Crystal	Space group	Theory	Shear modulus [GPa]	Young's modulus [GPa]
rhombohedral Na2Zr(OH)6	No. 146	r2SCAN+rVV10	21	52
monoclinic Mg2Zn3SeS4	No. 8	r2SCAN+rVV10	27	71
monoclinic AgZnGaS3	No. 8	r²SCAN	26	70
Li2Sr3Nb4O13	I4/mmm	r2SCAN+rVV10	84	208
orthorhombic CaNb3O6	No. 71	r²SCAN	95	244
trigonal BaCoO2	No. 152	r2SCAN+U+rVV10	31	85
Nb2Ni5	Ibam	r²SCAN	74	201
tetragonal Ti2Zn3Al3	No. 99	r²SCAN	85	204
hexagonal SrAgGe	No. 187	r²SCAN	26	65
hexagonal NbSn	No. 194	r²SCAN	41	109
orthorhombic Rb3In2Bi3	No. 63	r2SCAN+rVV10	11	27
AgGe2Te3	P-1	r2SCAN+rVV10	11	30